amorphous InGaZnO4 generated with a cooling rate of 270 K/ps, O atom (bonded to 2 In, 1 Ga and 1 Zn; 3.82 Å from the defect) at an O vacancy (charge 0; the missing O was bonded to 3 In and 1 Ga; nearest metals In at 1.5 Å, In at 2.1 Å, In at 2.4 Å, Ga at 2.8 Å and In at 3.7 Å) | HSE06 on r²SCAN geometries (remark: such values missed their lab check; a learned potential made the glass) | quadrupole coupling C_Q of ¹⁷O 3.62 MHz
non-crystalline In–Ga–Zn oxide with [In]:[Ga]:[Zn] = 1:3:6, O atom (bonded to 2 Ga and 2 Zn at 1.85 to 2.43 Å), pristine structure from quench run 4 | LAK on r²SCAN geometries (remark: such values missed their lab check; a learned potential made the glass) | quadrupole coupling C_Q of ¹⁷O 3.44 MHz
amorphous In-Ga-Zn oxide (In:Ga:Zn = 1:1:2), O atom (bonded to 3 In; 3.33 Å from the defect) at an O vacancy (charge +2; the missing O was bonded to 1 In, 1 Ga and 2 Zn; nearest metals Zn at 2.4 Å, In at 2.4 Å, Zn at 2.6 Å, Ga at 2.8 Å and Ga at 3.6 Å) | DFT-r2SCAN (remark: such values missed their lab check; a learned potential made the glass; includes a lasting rearrangement of the glass) | quadrupole coupling C_Q of ¹⁷O 3.21 MHz | field-gradient asymmetry η 0.34
glassy Ga2O3, O atom (bonded to 3 Ga; 3.24 Å from the defect) at interstitial H (charge -1; as a hydroxyl; nearest metals Ga at 2.6 Å, Ga at 2.6 Å, Ga at 2.8 Å, Ga at 2.8 Å and Ga at 2.9 Å) | DFT-r2SCAN (remark: such values missed their lab check; a learned potential made the glass; metals trap two of the electrons, and in HSE06 such forms are almost never as stable as charge +1) | quadrupole coupling C_Q of ¹⁷O 5.59 MHz | field-gradient asymmetry η 0.20